Simulation summary

Rh2WZn in P4/mmm, #123 by r2SCAN meta-GGA => states at the Fermi level 0.49 per eV per atom
FeNi3Cu in P21/m by r2SCAN meta-GGA => magnetic moment 1.0 μB/atom
I5Pu2 in C2/c, #15 by r²SCAN+U => magnetisation 0.47 T, spin polarisation at Fermi level 100 %
layered perovskite Sr2RuO4 in I4/mmm by r2SCAN meta-GGA => electrons per atom (filled shells, Ru 4d) 5.9, band centre from the Fermi level (filled shells, Ru 4d) -4.03 eV, electrons per atom (filled shells, O 2p) 5.1, band centre from the Fermi level (filled shells, O 2p) -3.86 eV
In3La3Zn2 in Cmcm, #63 by r2SCAN meta-GGA => width of hyperbolic range 0.00 eV, mean interband ε2 from 800 to 2500 nm 36
Y2Zn3Ga4Al in P-4m2 by r2SCAN meta-GGA => resistivity times mean free path along worst axis 30.5 ×10⁻¹⁶ Ω m²
SrIn2Ga in Amm2 by r2SCAN meta-GGA => volume 27 Å³/atom
Co4Ga in I4/m, #87 by r2SCAN meta-GGA => mean Bader charge (Co) -0.05 e, mean Bader charge (Ga) 0.19 e
NaLaEuH6 in P3 by r2SCAN meta-GGA => energy above hull 9 meV/atom, cohesive energy 2.95 eV/atom, density 4.42 g/cm³
GeMg2Zn3 in R-3m, #166 by r2SCAN meta-GGA => electrons per atom (filled shells, Zn 3d) 10, band centre from the Fermi level (filled shells, Zn 3d) -7.96 eV, electrons per atom (filled shells, Ge 4s) 1.8, band centre from the Fermi level (filled shells, Ge 4s) -8.78 eV, electrons per atom (filled shells, Ge 4p) 4.0, band centre from the Fermi level (filled shells, Ge 4p) -3.67 eV
BiFMoO4 in C2/m, #12 by r2SCAN meta-GGA => electron density of states mass 3.3 m_e, effective density of conduction states at 300 K 1.5e+20 per cm³, distance to the next conduction band 0.32 eV, hole mass 1.5 m_e, hole density of states mass 2.3 m_e, effective density of valence states at 300 K 8.8e+19 per cm³
Zr3Ta in Pmmn by r2SCAN meta-GGA => bulk modulus 109 GPa